{"compound": "CaRuCoO6", "space_group": "P-31m", "system": "on the lattice of SrRuCoO6", "method": "BEEF-vdW", "N(E) within ~0.4 eV of EF [states/eV per atom]": 0.596, "spin polarization near the Fermi level [%]": -37.49, "largest single-site spin moment (m_max) [Bohr magnetons]": 1.053}
{"compound": "tetragonal Co6Ga4MnMo", "space_group": "I4/mmm", "method": "BEEF-vdW", "N(E) within ~0.4 eV of EF [states/eV per atom]": 0.650, "spin polarization near the Fermi level [%]": 26.76, "largest single-site spin moment (m_max) [Bohr magnetons]": 3.042}
{"compound": "Lu3S4", "space_group": "I-43d", "method": "r2SCAN meta-GGA", "N(E) within ~0.4 eV of EF [states/eV per atom]": 0.521}
{"compound": "tetragonal HfNbO6Pb2", "space_group": "I4/mmm", "method": "r2SCAN meta-GGA", "N(E) within ~0.4 eV of EF [states/eV per atom]": 0.386}
{"compound": "monoclinic Au8Cu2Mn", "space_group": "C2/m", "system": "(100) biaxial strain, ε∥ = +1.5%, ε⊥ = 0", "method": "DFT (PBEsol)", "N(E) within ~0.4 eV of EF [states/eV per atom]": 0.326, "spin polarization near the Fermi level [%]": -7.36, "largest single-site spin moment (m_max) [Bohr magnetons]": 4.079, "strain energy [meV atom⁻¹]": 7.453, "direction-averaged in-plane stress σip (positive for tension) [GPa]": 4.826}
{"compound": "trigonal Mo2Se8TiW", "space_group": "P3m1", "system": "+3.6% strain along [11-20], no Poisson relaxation", "method": "optB86b-vdW", "N(E) within ~0.4 eV of EF [states/eV per atom]": 0.183}
{"compound": "trigonal C6Ta3Ti2W", "space_group": "P-3m1", "system": "uniaxial strain ∥ [11-20]: -1%", "method": "optB88-vdW", "N(E) within ~0.4 eV of EF [states/eV per atom]": 0.331}
{"compound": "monoclinic Ni4PdPt2", "space_group": "C2/m", "system": "without spin polarization", "method": "BEEF-vdW", "N(E) within ~0.4 eV of EF [states/eV per atom]": 2.024}
{"compound": "monoclinic CrHf2Si2", "space_group": "C2/m", "system": "FM", "method": "DFT-LDA", "N(E) within ~0.4 eV of EF [states/eV per atom]": 0.736, "spin polarization near the Fermi level [%]": 4.30, "largest single-site spin moment (m_max) [Bohr magnetons]": 0.763}
{"compound": "tetragonal Fe2Nb3W", "space_group": "P4/mmm", "system": "AFM, alternating (100) planes", "method": "r2SCAN+SOC", "N(E) within ~0.4 eV of EF [states/eV per atom]": 0.901, "largest single-site spin moment (m_max) [Bohr magnetons]": 1.844, "largest orbital moment magnitude on any atom [Bohr magnetons]": 0.044, "energy relative to the ferromagnetically initialized state [meV per Fe atom]": 69.62}
{"compound": "orthorhombic B4FeNi7", "space_group": "Cmm2", "system": "under +3% shear between [001] and [010]", "method": "PBEsol+SOC", "N(E) within ~0.4 eV of EF [states/eV per atom]": 0.707, "largest single-site spin moment (m_max) [Bohr magnetons]": 1.643, "largest orbital moment magnitude on any atom [Bohr magnetons]": 0.023}
{"compound": "tetragonal Fe7Ni5Pt2", "space_group": "P4/mmm", "method": "PBEsol+SOC", "N(E) within ~0.4 eV of EF [states/eV per atom]": 0.840, "largest single-site spin moment (m_max) [Bohr magnetons]": 2.639, "largest orbital moment magnitude on any atom [Bohr magnetons]": 0.060}
{"compound": "triclinic C18H10F2N2Se4", "space_group": "P-1", "method": "r2SCAN meta-GGA", "N(E) within ~0.4 eV of EF [states/eV per atom]": 0.091}
{"compound": "tetragonal AuNiPdZn3", "space_group": "I4/mmm", "system": "biaxially strained by +1.5% in the (110) plane", "method": "r2SCAN meta-GGA", "N(E) within ~0.4 eV of EF [states/eV per atom]": 0.302, "strain energy [meV atom⁻¹]": 3.396, "direction-averaged in-plane stress σip (positive for tension) [GPa]": 2.960}
{"compound": "tetragonal CrInPd6", "space_group": "P4/mmm", "system": "+1.5% strain along [100], no Poisson relaxation", "method": "r2SCAN meta-GGA", "N(E) within ~0.4 eV of EF [states/eV per atom]": 0.830, "largest single-site spin moment (m_max) [Bohr magnetons]": 3.419}
{"compound": "hexagonal Mn3Nb2Pd", "space_group": "P63/mmc", "method": "r2SCAN meta-GGA", "N(E) within ~0.4 eV of EF [states/eV per atom]": 0.884}
{"compound": "Ru6In5Sn", "space_group": "Cmmm", "system": "-2% biaxial strain in the (001) plane", "method": "DFT (PBEsol)", "N(E) within ~0.4 eV of EF [states/eV per atom]": 0.934, "strain energy [meV atom⁻¹]": 10.25, "direction-averaged in-plane stress σip (positive for tension) [GPa]": -5.082}
{"compound": "Zr3VSb2As2", "space_group": "P-6m2", "method": "rMS-RPBEl", "N(E) within ~0.4 eV of EF [states/eV per atom]": 0.514, "spin polarization near the Fermi level [%]": 18.46, "largest single-site spin moment (m_max) [Bohr magnetons]": 1.845}
{"compound": "trigonal Cu2Mg3P4Zn2", "space_group": "P-3m1", "method": "WC", "N(E) within ~0.4 eV of EF [states/eV per atom]": 0.068}
{"compound": "orthorhombic Al6NiPtTi4", "space_group": "Imm2", "system": "biaxially strained by -0.5% in the (001) plane", "method": "DFT (PBEsol)", "N(E) within ~0.4 eV of EF [states/eV per atom]": 0.702, "strain energy [meV atom⁻¹]": 0.530, "direction-averaged in-plane stress σip (positive for tension) [GPa]": -1.190}
{"compound": "monoclinic AlSiTa", "space_group": "P21/m", "system": "(010) biaxial strain, ε∥ = +1.5%, ε⊥ = 0", "method": "BEEF-vdW", "N(E) within ~0.4 eV of EF [states/eV per atom]": 0.384}
{"compound": "pyrite-type IrO2", "system": "biaxially strained by +3% in the (001) plane", "method": "DFT (PBEsol)", "N(E) within ~0.4 eV of EF [states/eV per atom]": 0.634, "strain energy [meV atom⁻¹]": 26.13, "direction-averaged in-plane stress σip (positive for tension) [GPa]": 14.41}
{"compound": "trigonal HfMo2N4Nb", "space_group": "P-3m1", "method": "DFT (PBEsol)", "N(E) within ~0.4 eV of EF [states/eV per atom]": 0.493}
{"compound": "tetragonal Al5Mn2Sc", "space_group": "I4/mmm", "system": "biaxially strained by +0.8% in the (001) plane", "method": "DFT (PBEsol)", "N(E) within ~0.4 eV of EF [states/eV per atom]": 0.464, "largest single-site spin moment (m_max) [Bohr magnetons]": 2.212, "strain energy [meV atom⁻¹]": 1.527, "direction-averaged in-plane stress σip (positive for tension) [GPa]": 1.989}
{"compound": "WOCl2", "space_group": "C2/m", "method": "TASK", "N(E) within ~0.4 eV of EF [states/eV per atom]": 0.227}
{"compound": "orthorhombic CuKS3U", "space_group": "Cmcm", "system": "+1.5% strain along [001], no Poisson relaxation", "method": "DFT (PBEsol)", "N(E) within ~0.4 eV of EF [states/eV per atom]": 0.959, "spin polarization near the Fermi level [%]": 97.46, "largest single-site spin moment (m_max) [Bohr magnetons]": 1.788, "strain energy [meV atom⁻¹]": 1.826, "σ_uniaxial (tensile > 0) [GPa]": 1.708}
{"compound": "orthorhombic InO3Ru", "space_group": "Pnma", "method": "r2SCAN meta-GGA", "N(E) within ~0.4 eV of EF [states/eV per atom]": 0.333, "spin polarization near the Fermi level [%]": -77.78, "largest single-site spin moment (m_max) [Bohr magnetons]": 0.798}
{"compound": "trigonal Pt3Se7TeZr", "space_group": "P3m1", "system": "uniaxial strain ∥ [11-20]: +3%", "method": "DFT-LDA", "N(E) within ~0.4 eV of EF [states/eV per atom]": 0.304}
{"compound": "tetragonal CuDyPb", "space_group": "P4/nmm", "method": "HSE06 hybrid DFT", "remark": "doubtful: the cells may be in different spin or electronic states, so their differences needn't come from the stated change", "N(E) within ~0.4 eV of EF [states/eV per atom]": 0.457, "spin polarization near the Fermi level [%]": 16.10, "largest single-site spin moment (m_max) [Bohr magnetons]": 5.075}
{"compound": "Co6Al5Ga3", "space_group": "Pm", "system": "Pm order with 42% unlike pairs", "method": "r2SCAN+rVV10", "N(E) within ~0.4 eV of EF [states/eV per atom]": 0.662}
{"compound": "orthorhombic Fe3Mn2Ni6Pd", "space_group": "Pmm2", "method": "TM", "N(E) within ~0.4 eV of EF [states/eV per atom]": 0.981, "spin polarization near the Fermi level [%]": -15.95, "largest single-site spin moment (m_max) [Bohr magnetons]": 2.967}
{"compound": "MnAl6", "space_group": "Cmcm", "system": "-1.5% uniaxial strain along [001]", "method": "HSE06 hybrid DFT", "N(E) within ~0.4 eV of EF [states/eV per atom]": 0.216, "strain energy [meV atom⁻¹]": 1.660, "σ_uniaxial (tensile > 0) [GPa]": -2.504}